{"compound": "wurtzite Al0.75Sc0.25N containing 8.33 at.% yttrium relative to total cations", "system": "(0001) film, εxx = εyy = 0%, single SQS cell (Al32Sc12Y4N48)", "method": "r2SCAN+rVV10", "Bader charge of Al (average) [e]": 2.49, "Bader charge of Y (average) [e]": 1.96, "Bader charge of Sc (average) [e]": 1.88, "Bader charge of N (average) [e]": -2.29}
{"compound": "wurtzite AlN with Ca on 16.7% of the cation sites and Ti on 16.7% of the cation sites", "system": "(0001) film at +2% biaxial strain, one quasi-random Al32Ca8Ti8N48 cell", "method": "r2SCAN+rVV10", "Bader charge of Al (average) [e]": 2.48, "Bader charge of Ca (average) [e]": 1.44, "Bader charge of Ti (average) [e]": 2.02, "Bader charge of N (average) [e]": -2.23}
{"compound": "wurtzite AlN co-doped with Zn (16.7% of cation sites) and Si (16.7% of cation sites)", "system": "(0001) film, εxx = εyy = -2%, single SQS cell (Al32Zn8Si8N48)", "method": "r2SCAN+rVV10", "Bader charge of Al (average) [e]": 2.50, "Bader charge of Zn (average) [e]": 1.11, "Bader charge of Si (average) [e]": 3.16, "Bader charge of N (average) [e]": -2.38}
{"compound": "rock salt AlN with Zr on 18.8% of the cation sites and compensating vacancies on 6.25% of the cation sites", "system": "stress-free, one quasi-random Al36Zr9N48 cell", "method": "r2SCAN+rVV10", "Bader charge of Al (average) [e]": 2.53, "Bader charge of Zr (average) [e]": 2.37, "Bader charge of N (average) [e]": -2.34}